Calculations on the Al_Ga-N_O complex in indium gallium zinc oxide (InGaZnO₄) (#10) (Ga and Zn ordered in rows, charge +2, spin 1/2, on the O site with 2 Ga and 2 Zn at a mean 1.99 Å, about Cs symmetry, nucleus: In with 6 O at 2.13 to 2.23 Å, 3.02 Å from the atom with the most spin) with PBEsol on HSE06 geometries (remark: the isotropic part lacks core polarization) yield an isotropic hyperfine coupling constant a_iso for ¹¹⁵In of -29.0 MHz and a b(¹¹⁵In) (A∥ = a + 2b) of -0.58 MHz.
With transition-state theory on r2SCAN+rVV10, we obtain for bis(ethylcyclopentadienyl)ruthenium adsorbed on a full inhibitor layer of bis(dimethylamino)dimethylsilane (bound by SiMe2(NMe2)2 + H* → SiC4H12N* + C2H7N; 2.1 per nm²) on amorphous SiO2 with 4.1 OH per nm² (1.45 nm² cell) (remark: not checked against measurements; one patch of a glass that a learned potential made; the slab has a lower form; with estimated vibrations) a kB T² d ln k_des/dT for molecular desorption at 250 °C of 0.68 eV, a log10(ν_des / s⁻¹) for desorption of the intact molecule at 250 °C of 18.2, a log10 of the molecular desorption rate constant in s⁻¹ at 150 °C of 10.2, a log10 of the molecular desorption rate constant in s⁻¹ at 250 °C of 11.7 and a log10 of the molecular desorption rate constant in s⁻¹ at 350 °C of 12.8.